Task: estimate the MS1 result for In₂Zn₂MgSr (space group No. 164).
Answer: DOS near EF (about ±0.2 eV) 0.395 states/eV per atom

Q: What does DFT (PBEsol) give for Al₄AgCo₃ (space group No. 123) (3 GPa)?
A: The DOS near EF (about ±0.2 eV) is 0.483 states/eV per atom.

Task: estimate the DFT-LDA result for CuPd₅ (space group No. 65) (ε_biax = +0.75% in the (001) plane).
Answer: DOS near EF (about ±0.2 eV) 1.409 states/eV per atom

Q: What does r2SCAN meta-GGA give for Cd₃InPt₄La₂ (space group No. 115) (remark: doubtful)?
A: The DOS near EF (about ±0.2 eV) is 0.512 states/eV per atom.